Simulation summary

Si–O cleavage reaction Si(CH3)2(OH)–OSi(OH)3 + HF + HCl in water (cluster model of low-k OSG), 1 M pre-complexed etchant, +3 explicit H2O, associative route by PBE0-D3(BJ)/SMD//B3LYP-D4 (remark: this method missed its lab check) => Gibbs energy of the reactant complex relative to the separated reactants (25 °C) -4.2 kJ/mol, Gibbs energy of the first transition state relative to the separated reactants (Si-F forms and 2 H transfers, 25 °C) 44.3 kJ/mol, Gibbs energy of the intermediate relative to the separated reactants (adduct, 25 °C) 43.9 kJ/mol, Gibbs energy of the second transition state relative to the separated reactants (Si-O breaks and 2 H transfers, 25 °C) 57.4 kJ/mol, Gibbs energy of the product complex relative to the separated reactants (25 °C) -11.1 kJ/mol
OsAl (space group Pm-3m), Ru migration by the vacancy mechanism, on Al's site, paired with a vacancy of Al by DFT (r2SCAN) (remark: not checked against measurements; in the lowest pair an atom of Os has filled the Al vacancy and left its own site empty) => solute-vacancy binding energy (positive if they attract) 0.56 eV